We ran PBE0-D3(BJ)//ωB97X-D3(BJ) on gaseous ScCl2(OiPr) (name: dichloro(isopropoxo)scandium) (remark: not checked against measurements) and found that its vertical IE is 10.09 eV, its adiabatic ionization potential is 9.52 eV, its EA_vert is 1.01 eV, its adiabatic electron affinity E_ea is 1.23 eV and its vertical detachment energy (VDE) of the anion is 1.49 eV.

When gaseous Ru(acac)2(CO)2 (name: bis(acetylacetonato)dicarbonylruthenium) is calculated with PBE0-D3(BJ)//ωB97X-D3(BJ) (remark: not checked against measurements), the vertical IE is 7.62 eV, the adiabatic ionization potential is 7.30 eV, the adiabatic electron affinity E_ea is 0.82 eV and the vertical detachment energy (VDE) of the anion is 2.44 eV.

We ran ωB97M-V//ωB97X-D3(BJ) on gaseous Cu(nacnac)(NH3) (name: ammine(N,N'-dimethyl-2,4-pentanediiminato)copper) (remark: not checked against measurements) and found that its vertical IE is 6.08 eV and its adiabatic ionization potential is 5.96 eV.

We ran r2SCAN-D4//ωB97X-D3(BJ) on gaseous BHFCl (name: chlorofluoroborane) (remark: this method's mean absolute error is over its lab check's limit) and found that its vertical IE is 12.12 eV.

We ran PBE0-D3(BJ)//ωB97X-D3(BJ) on gaseous BH2(CO) (name: carbonyldihydridoboron) (remark: not checked against measurements) and found that its vertical IE is 9.13 eV, its adiabatic ionization potential is 8.86 eV, its EA_vert is 0.94 eV, its adiabatic electron affinity E_ea is 1.08 eV and its vertical detachment energy (VDE) of the anion is 1.19 eV.

We ran r2SCAN-D4//ωB97X-D3(BJ) on gaseous TeMe(SMe) (name: (methanethiolato)(methyl)tellurium) (remark: not checked against measurements) and found that its vertical IE is 8.00 eV, its adiabatic ionization potential is 7.47 eV, its adiabatic electron affinity E_ea is 0.71 eV and its vertical detachment energy (VDE) of the anion is 1.54 eV.

We ran ωB97M-V//ωB97X-D3(BJ) on gaseous InCl(NEtMe) (name: chloro(ethylmethylamido)indium) (remark: not checked against measurements) and found that its vertical IE is 8.42 eV, its EA_vert is 1.44 eV, its adiabatic electron affinity E_ea is 2.50 eV and its vertical detachment energy (VDE) of the anion is 3.09 eV.

We ran PBE0-D3(BJ)//ωB97X-D3(BJ) on gaseous MoCl5(OMe2) (name: pentachloro(dimethyl ether)molybdenum) (remark: not checked against measurements) and found that its vertical IE is 8.72 eV, its adiabatic ionization potential is 8.59 eV, its EA_vert is 3.51 eV, its adiabatic electron affinity E_ea is 3.82 eV and its vertical detachment energy (VDE) of the anion is 3.97 eV.